First-principles data

PBEsol+D3 gives O (P42/mnm) a net magnetization of 1.00 μB per atom.

TM predicts that Ba2SrRuO6 (R-3) has a net magnetization of 0.20 μB per atom.

GGA-PBEsol gives FePt3Ni8 (P2/m) a net magnetization of 0.75 μB per atom.

PBEsol+U gives cubic perovskite KMnCl3 (under biaxial strain of -3% in the (111) plane, other dimensions fixed) a net magnetization of 0.00 μB per atom.

GGA-PBEsol gives Pt3Mn4 (R3) (at a pressure of 5 GPa) (remark: not the ground state; doubtful: the cells may be in different spin or electronic states, so their differences needn't come from the stated change) a net magnetization of 0.85 μB per atom.

GGA-PBEsol predicts that MnCo7 (Fm-3m) (under biaxial strain of +2% in the (001) plane, other dimensions fixed) has a net magnetization of 1.61 μB per atom.

HSE predicts that MnBeSeTe (P3m1) (on the lattice of ZnBeSeTe) has a net magnetization of 1.25 μB per atom.

LDA predicts that Cr2InTaO6 (R3) has a net magnetization of 0.20 μB per atom.

vdW-DF-cx gives Ag3VSe4 (Imm2) a net magnetization of 0.06 μB per atom.

r²SCAN predicts that Mn4Fe2PbGa (P-4m2) (remark: not the ground state) has a net magnetization of 2.14 μB per atom.

PBEsol+U predicts that NaHoO2 (R-3m) has a net magnetization of 1.00 μB per atom.

revTPSS predicts that Co3BiO8 (R-3m) (at a pressure of 20 GPa) has a net magnetization of 0.17 μB per atom.

PBEsol+SOC predicts that D019 Fe3Ga (P63/mmc) (spins parallel) has a net magnetization of 1.59 μB per atom.

r²SCAN gives Ba3NiO4 (R-3c) (+2% uniaxial strain along [0001]) a net magnetization of 0.25 μB per atom.

HISS gives Ba2PdNiSb2 (P-6m2) (+2.4% biaxial strain in the (0001) plane, other dimensions held) (remark: doubtful: the cells may be in different spin or electronic states, so their differences needn't come from the stated change) a net magnetization of 0.19 μB per atom.

LDA gives MnNiGa4 (P4/mmm) (keeping the MnNiSi4 lattice) a net magnetization of 0.29 μB per atom.